Computed values

Ag₃Li₄NaF₁₂ (#204) was studied in HSE06, where its calculated band gap equals 0.1 eV.

Within HSE06, TiGeSe₃ (#2) is found to have a calculated band gap of 1.4 eV.